First-principles data

| crystal | space group | system | theory | remark | ionization potential [eV] | experiment |
|---|---|---|---|---|---|---|
| CsO (110) surface | Cmce, orthorhombic | 13.3 Å thick film | r²SCAN | - | 2.0 | - |
| zinc-blende CdSe | F-43m | (110) surface, 8.6 Å film | r²SCAN+rVV10 | - | 6.0 | CdSe (wurtzite, P63mc): ionisation energy 6.62 eV ((110) face, photothreshold) |
| ZnSe | R3m | (11-20) surface, 6.0 Å film | GGA-PBEsol | - | 5.8 | ZnSe (phase not stated): ionisation energy 6.82 eV (photothreshold) |
| InGaTe₃ (001) surface | P2₁/c, monoclinic | 22.1 Å thick film | r²SCAN | - | 5.3 | - |
| Rb4IrO4 | I4/m | (100) surface, 8.2 Å film | r²SCAN | not the ground state | 1.5 | - |
| Al₂BP₃ (100) surface | Imm2, orthorhombic | 3.6 Å thick film | DFT-LDA | - | 6.0 | - |
| B2PSb | R3m | (11-20) surface, 8.6 Å film | r²SCAN | - | 5.0 | - |
| ordered AlP₀.₅As₀.₅ (100) surface | Pmn2₁, orthorhombic | 3.9 Å thick film | HSE | - | 6.3 | - |
| ordered Mg₀.₅Cd₀.₅S (010) surface | Pna2₁, orthorhombic | 12.2 Å thick film | r²SCAN | - | 6.6 | - |
| MgBi₂Te₄ | - | ultrathin sheet | SG4 | - | 5.0 | - |
| Cs₂TeCl₄Br₂ (100) surface | I4/mmm, tetragonal | 3.8 Å thick film | r²SCAN | - | 6.5 | - |
| SrGeF6 | Fm-3m | (110) surface, 14.9 Å film | r²SCAN-L | - | 7.8 | - |
| MnPt₂Se₆ | - | ultrathin sheet | mBEEF | - | 5.8 | - |
| GaCl | C2/m, monoclinic | ultrathin sheet, 3L | rVV10 | - | 5.0 | - |
| HfGeO₄ (100) surface | I4₁/amd, tetragonal | 10.0 Å thick film | GGA-PBEsol | - | 7.3 | - |
| Ag₂ZnSiS₄ (010) surface | Pmn2₁, orthorhombic | 13.8 Å thick film | HSE | - | 5.9 | - |
| Ba₂PbF₆ (001) surface | Immm, orthorhombic | 12.8 Å thick film | HISS | - | 6.7 | - |
| V₂Se₃ (010) surface | Cm, monoclinic | 10.3 Å thick film | r²SCAN | doubtful | 5.2 | - |
| YTaN₂O (110) surface | Pnma, orthorhombic | 9.2 Å thick film | HSE | - | 6.0 | - |
| GeSi2 | I41/amd | (110) surface, 9.6 Å film, hydrogen-capped | HISS | - | 5.6 | - |
| AlB₂N₃ | P6₃/mcm, hexagonal | ultrathin sheet, 2L | rVV10 | - | 5.4 | - |
| LaYbO₃ (100) surface | Pnma, orthorhombic | 12.0 Å thick film | r²SCAN | 4f levels left out | 5.4 | - |
| GdSI | Pmmn | sheet, 2 layers | rVV10+SOC | - | 6.4 | - |
| LiTlCl₄ | C2/m, monoclinic | ultrathin sheet, 2L | HSE06+D3 | - | 8.9 | - |
| cubic Zr₂C (001) surface | Fd3̄m, cubic | 4.7 Å thick film | GGA-PBEsol | - | 3.6 | - |
| ordered AlP₀.₅Sb₀.₅ (110) surface | I4̄2d, tetragonal | 8.2 Å thick film | DFT-LDA | - | 5.5 | - |
| Hg₃ZnSe₂Te₂ (112̄0) surface | R3m, rhombohedral | 4.4 Å thick film | HSE | - | 5.8 | - |
| GeTe | - | ultrathin sheet | r²SCAN | - | 4.5 | - |
| InGa₄PAs₄ (112̄0) surface | R3m, rhombohedral | 8.1 Å thick film | r²SCAN+D3(BJ)-ATM | - | 5.3 | - |
| Tl₂Pb₂Se₃ (110) surface | C2/m, monoclinic | 12.4 Å thick film | GAM | - | 4.4 | - |
| Al₂O₃ (001) surface | C2/c, monoclinic | 11.6 Å thick film | optPBE-vdW | - | 6.5 | - |
| Sc2GaAlN4 | C2/m | (010) surface, 4.6 Å film | EV93 | - | 3.4 | - |